First-principles data

Task: estimate the r2SCAN+rVV10 result for a Cl atom (bonded to 3 Ir of the surface) of the adsorbed product of the step TaCl5 → TaCl4* + Cl* on bare Ir(111) surface (at a coverage of 0.98/nm²) (remark: the product may have lower forms).
Answer: minimum Cl–Ir bond distance to the substrate 2.48 Å, longest Cl–Ir bond length to the surface 2.51 Å and z − z(top heavy atom of the adsorbate-free surface) 1.9 Å